DFT results

* Mg2ZnS3 (Cc): r2SCAN shifted to the HSE06 gap onset of direct absorption at 1 per μm 4.13 eV, calculated onset above band gap 0.03 eV, onset of direct absorption at 10 per μm 5.05 eV, direct absorption at 589 nm 0.00 per μm, efficiency of an ideal solar cell 0.5 μm thick by direct absorption 0.0 %
* C₅H₈N₄O₂ (Pca2₁): r2SCAN+rVV10 shifted to the HSE06 gap onset of direct absorption at 1 per μm 6.40 eV, calculated onset above band gap 0.00 eV, onset of direct absorption at 10 per μm 6.42 eV, direct absorption at 589 nm 0.00 per μm, efficiency of an ideal solar cell 0.5 μm thick by direct absorption 0.0 %
* Rb₃Na₃MgBr₈ (R3̄m): r2SCAN+rVV10 shifted to the HSE06 gap onset of direct absorption at 1 per μm 5.29 eV, calculated onset above band gap 0.03 eV, onset of direct absorption at 10 per μm 6.26 eV, direct absorption at 589 nm 0.00 per μm, efficiency of an ideal solar cell 0.5 μm thick by direct absorption 0.0 %
* M'-lutetium tantalate: r2SCAN shifted to the HSE06 gap onset of direct absorption at 1 per μm 6.13 eV, calculated onset above band gap 0.34 eV, onset of direct absorption at 10 per μm 6.23 eV, direct absorption at 589 nm 0.00 per μm, efficiency of an ideal solar cell 0.5 μm thick by direct absorption 0.0 %
* NaOH (Pbcm): r2SCAN shifted to the HSE06 gap onset of direct absorption at 1 per μm 5.44 eV, calculated onset above band gap 0.06 eV, onset of direct absorption at 10 per μm 6.54 eV, direct absorption at 589 nm 0.00 per μm, efficiency of an ideal solar cell 0.5 μm thick by direct absorption 0.0 %
* Ba₃Ge₆O₉N₄ (P3): r2SCAN shifted to the HSE06 gap onset of direct absorption at 1 per μm 5.29 eV, calculated onset above band gap 0.53 eV, onset of direct absorption at 10 per μm 5.84 eV, direct absorption at 589 nm 0.00 per μm, efficiency of an ideal solar cell 0.5 μm thick by direct absorption 0.0 %
* KSbTeO6 (P312): r2SCAN shifted to the HSE06 gap onset of direct absorption at 1 per μm 5.25 eV, calculated onset above band gap 0.64 eV, onset of direct absorption at 10 per μm 5.48 eV, direct absorption at 589 nm 0.00 per μm, efficiency of an ideal solar cell 0.5 μm thick by direct absorption 0.0 %
* bismuth metasilicate (C2/c): r2SCAN shifted to the HSE06 gap onset of direct absorption at 1 per μm 4.28 eV, calculated onset above band gap 0.06 eV, onset of direct absorption at 10 per μm 4.61 eV, direct absorption at 589 nm 0.00 per μm, efficiency of an ideal solar cell 0.5 μm thick by direct absorption 0.0 %